{"formula": "ferroelectric LiNbO3", "sg": "R3c", "case": "+1.2% uniaxial strain along [0001]", "xc": "PBE", "remark": "doubtful", "electron effective mass m* [m_e]": 1.15}
{"formula": "Ga4In4S3Se5", "sg": "P3m1", "case": "[1-100], [0001] shear strain component = +2.25%", "xc": "r2SCAN+D3(BJ)", "electron effective mass m* [m_e]": 0.16}
{"formula": "alpha-lithium nitride", "case": "+1% (0001) biaxial strain", "xc": "AM05", "electron effective mass m* [m_e]": 0.28}
{"formula": "Br2OSr2", "sg": "Cmmm", "case": "with the lattice vectors of Sr2OCl2", "xc": "r²SCAN", "electron effective mass m* [m_e]": 0.57}
{"formula": "Bi2GaO6Sc", "sg": "R3", "case": "with the lattice vectors of ScBi2AlO6", "xc": "RPBE", "electron effective mass m* [m_e]": 0.63}
{"formula": "scheelite strontium tungstate", "xc": "mBJ", "remark": "doubtful", "electron effective mass m* [m_e]": 4.41}
{"formula": "titanium orthosilicate (TiSiO4)", "sg": "P2", "case": "-1.5% (100) biaxial strain", "xc": "PBEsol+U", "remark": "doubtful", "electron effective mass m* [m_e]": 7.73}
{"formula": "AlGaIn2Se6", "sg": "P1", "xc": "PBE", "electron effective mass m* [m_e]": 0.15}
{"formula": "ordered Ge0.25Si0.75", "sg": "Pmm2", "xc": "r²SCAN", "remark": "doubtful", "electron effective mass m* [m_e]": 0.34}
{"formula": "Cs2Pb2Cl3Br3", "sg": "P-4m2", "case": "+2% biaxial strain in the (001) plane", "xc": "optB88-vdW", "electron effective mass m* [m_e]": 0.24}
{"formula": "Al3AsSb2", "sg": "Imm2", "xc": "PBE", "remark": "doubtful", "electron effective mass m* [m_e]": 0.10}
{"formula": "MgZn5O6", "sg": "Cm", "case": "+2.4% uniaxial strain along [001]", "xc": "PBE", "electron effective mass m* [m_e]": 0.18}
{"formula": "α-mercury sulfide", "case": "-0.75% (10-10) biaxial strain", "xc": "PBE+D3(BJ)", "electron effective mass m* [m_e]": 0.70, "measured": "unstrained HgS (β, F-43m): electron mass = 0.028 m_e"}
{"formula": "N2OSiTi", "sg": "Cc", "case": "external pressure of 8 GPa", "xc": "r²SCAN", "remark": "doubtful", "electron effective mass m* [m_e]": 2.40}
{"formula": "Ag2GePbTe4", "sg": "Ama2", "xc": "mBJ", "electron effective mass m* [m_e]": 1.29}
{"formula": "ordered GaSe0.25S0.75", "case": "ultrathin sheet, +0.8% in-plane uniaxial strain perpendicular to the shortest lattice vector", "xc": "LDA", "electron effective mass m* [m_e]": 0.19}